Calculated properties

| Crystal | System | Theory | Remark | Shortest N(adsorbate)-Ti(surface) bond length [Å] |
|---|---|---|---|---|
| W(NtBu)2(NMe2)2 adsorbed on TiN(111), with a full layer of O in the places of the next N | coverage 0.68 per nm², intact | rev-vdW-DF2 | an idealized termination; a bond of the surface opens | 2.08 |